Al(CH3CH(CH2)CH3)(Me-amd) adsorbed on Al/Rh-terminated RhAl(110), Me-amd: N,N'-dimethylacetamidinate / rev-vdW-DF2 / closest Al(ads)–Rh(surf) contact: 2.43 Å / shortest Al-Al bond length at the adsorbate/surface interface: 2.93 Å / closest N(ads)–Al(surf) contact: 2.20 Å / maximum Al–C bond distance in the adsorbate: 2.44 Å / maximum C-C bond length within the adsorbate: 1.53 Å / maximum Al–N bond distance in the adsorbate: 2.05 Å
an isolated pair of neutral Hf and Bi atoms, lowest electronic state found, relative to the separate atoms / scalar-relativistic LDA (remark: not checked against measurements; lacks spin-orbit coupling, which matters here) / interaction potential at an internuclear distance of 2 Å: 1.558 eV / interaction potential at an internuclear distance of 2.2 Å: -2.201 eV / interaction potential at an internuclear distance of 2.4 Å: -3.607 eV
clean c-TaN(100) with a distorted structure, O atom (in CO; bonded to C, and to Ta of the surface) of reacted CO (turned into CNO (with N from the slab, on Ta)), areal coverage of 0.65 per square nanometer / r²SCAN on r²SCAN+rVV10 geometries (remark: the thin slab distorts; the surface is metastable, as it has a lower form; includes a rearrangement of the slab; other products may be lower) / Bader atomic charge q(O) in the electronic ground state: -1.23 e / Bader charge on core-ionised O, counting the hole's positive charge: -0.73 e / extra electrons in the adsorbate's Bader volumes with the core hole relative to the ground state (overestimate of charge transfer): 0.72
diamond cubic Si [Fd-3m], Mn on Si's site, in its lowest form at each charge / hybrid DFT (HSE06) (remark: it may have changed its form) / change in defect formation energy at -1% strain under uniaxial stress along [110] for charge state -1, most favorable orientation, Fermi level at the VBM: -124 meV
the third intermediate in the aqueous cleavage of the Si-N bond of Si(NH2)3-N(CH3)SiH3 (a cluster model of SiCN) by OH⁻, 3 further explicit waters, etchant at 1 mol/L, associative path; at this point: adduct / B3LYP-D4/C-PCM / d(Si–N) for the bond to the leaving group: 1.970 Å / d(Si–O) of the new bond: 1.665 Å / entering group–reaction centre–leaving group bond angle: 88 °
surface reaction SiHN(CH3)2(a) → N(CH3)2(a) + SiH(a) over Si-terminated IrSi(011) (axes b < a < c) / optB88-vdW//rev-vdW-DF2 (remark: the same calculation in rev-vdW-DF2 missed its lab check) / ETS − EIS, with the adsorbed reactant as initial state: 0.77 eV
AlN (wurtzite), B content 8.33% of cation sites, (0001) film, -1% epitaxial strain, one Al44B4N48 SQS supercell / HSE06 on r²SCAN+rVV10 geometries (remark: this method missed its lab check) / theoretical VBM–CBM gap (counting any defect levels): 5.88 eV
amorphous In-Zn oxide (In:Zn = 1:5), Zn atom (bonded to 3 O; to 4 O without the defect; 1.95 Å from the defect) at an O vacancy (charge 0; the missing O was bonded to 4 Zn; nearest metals Zn at 1.5 Å, Zn at 1.8 Å, Zn at 2.0 Å, Zn at 2.4 Å and Zn at 3.2 Å) / DFT (r2SCAN) (remark: such values missed their lab check; a learned potential made the glass; the sign means little, as η is near 1) / ⁶⁷Zn NMR quadrupolar coupling parameter C_Q: -17.2 MHz / EFG tensor asymmetry: 0.94
α-cristobalite SiO2(101) surface with 4.9 single silanol groups per nm², Si atom (in a molecule with no bond to the surface; bonded to 2 H and 2 N) of intact adsorbed SiH2(NEt2)2, areal coverage of 0.61 per square nanometer / PBEsol ΔSCF on r²SCAN+rVV10 geometries (remark: not checked against measurements) / core-level Si 2p3/2 binding-energy shift (relative to Si bonded to 2 H and 2 N in gaseous SiH2(NEt2)2): 0.44 eV
Al(Me-amd)(C2H5) adsorbed on Al-terminated θ-CuAl2(001), Me-amd: N,N'-dimethylacetamidinate / rev-vdW-DF2 (remark: this method missed its lab check) / formation energy (reference phases: Al(s), CH4(g), NH3(g), H2(g)): 3.27 eV
gas-phase reaction CoCp(CO) + C6H5OH → CoH(OC6H5)Cp(CO), second reactant: a molecular model of a phenolic hydroxyl; surface modeled: an oxidised carbon mask, or a resist / ωB97X-D3(BJ) / entropy of activation along the spin-triplet route from free reactants at 298 K (1 bar standard state): -170.2 J/(mol K) / zero-point vibrational energy (ZPVE) contribution to the enthalpy of activation from the isolated reactants on the triplet surface: -12.6 kJ/mol
fluorinated (-111) surface of monoclinic ZrO2 with 18.0 F atoms per nm², ligand transfer F* + AlCl3 → Cl* + AlFCl2, which hands Cl to a top Zr atom (originally bonded to 5 F and 3 O), simulation cell with a 1.33 nm² cross-section parallel to the surface / r²SCAN+rVV10 (remark: this method missed its lab check on barriers; a higher saddle may lie on the way; the starting site has a lower form; the surface is metastable, as it has a lower form) / Ea from the adsorbed state: 0.70 eV / saddle-point energy relative to the separated reactants: -0.80 eV / reverse barrier from the adsorbed products: 0.01 eV / overall barrier including desorption (largest rise from any state to a later one): 1.67 eV
gas-phase reaction Mo(NEt2)4 → Mo(NEt2)3 + NEt2 / a collision-limit estimate on ωB97M(2)//PBE0-D3(BJ) (remark: not checked against measurements) / common logarithm of an upper bound on the high-pressure-limit rate constant in s⁻¹ at 200 °C: -11.7 / common logarithm of an upper bound on the high-pressure-limit rate constant in s⁻¹ at 300 °C: -5.9 / common logarithm of an upper bound on the high-pressure-limit rate constant in s⁻¹ at 400 °C: -1.8
polar orthorhombic (Pca21) ZrO2 with Ba on 3.12% of the cation sites and compensating vacancies on 1.56% of the O sites, (001) film at -3% biaxial strain, one quasi-random Zr31BaO63 cell, single domain, axis 1 the long one and 3 along the polarization as counted from fluorite / DFT (PBEsol) (remark: not checked against measurements; functionals disagree widely) / piezoelectric modulus e33: -0.66 C/m2
tantalum monocarbide [No. 225], Au-for-C substitution (Au_C) / DFT (r2SCAN) (remark: not checked against measurements) / E_sol(Au), μ_Au = E_bulk(Au), μC = E(diamond): 5.56 eV
amorphous In-Zn oxide (In:Zn = 1:1), In atom (neighbours O at 2.09, 2.19, 2.21, 2.28, 2.29 and 2.30 Å; nearest metal In at 3.22 Å; 4.86 Å from the defect) at an O vacancy (charge +1; the missing O was bonded to 4 In; nearest metals In at 2.1 Å, In at 2.3 Å, In at 2.4 Å, In at 2.4 Å and Zn at 3.3 Å) / DFT (r2SCAN) (remark: not checked against measurements; a learned potential made the glass; it may ionize in a larger cell; this method's Ga and In couplings were 30 to 70% too small in two measured radicals; the isotropic part lacks core polarization; this form is never the stable one in HSE06) / A_iso(¹¹⁵In): 149 MHz / smallest-magnitude eigenvalue of the In-115 hyperfine matrix: 147 MHz / principal hyperfine parameter Aii of ¹¹⁵In (second largest in magnitude): 147 MHz / ¹¹⁵In A-tensor principal value (largest by absolute value): 153 MHz